Computed values

C₂H₆BaN₈O₄ [C2/c], n-type conduction; HSE06 with spin–orbit coupling; thermopower at 300 K for a doping level of 1e+18 cm⁻³: -713 μV/K; thermopower at 300 K for a doping level of 1e+19 cm⁻³: -514 μV/K; thermopower at 300 K for a doping level of 1e+20 cm⁻³: -316 μV/K; thermopower at 300 K for a doping level of 1e+21 cm⁻³: -120 μV/K
BiSb₃Te₆ [Cm], mobile holes (h⁺); r²SCAN with spin–orbit coupling (remark: The undoped crystal's own electrons and holes change the coefficient by 10 μV/K or more up to 10¹⁸ per cm³ at 300 K, up to 10¹⁹ at 600 K and up to 10²⁰ at 900 K, and the second set's often at heavier doping and lower temperature too. Those values hang on the gap, and on giving electrons and holes the same relaxation time. r2SCAN usually makes a gap too narrow. HSE06 gives these bands a gap of 0.12 eV); thermopower at 300 K for a doping level of 1e+18 cm⁻³: 192 μV/K; thermopower at 300 K for a doping level of 1e+19 cm⁻³: 262 μV/K; thermopower at 300 K for a doping level of 1e+20 cm⁻³: 116 μV/K; thermopower at 300 K for a doping level of 1e+21 cm⁻³: 21 μV/K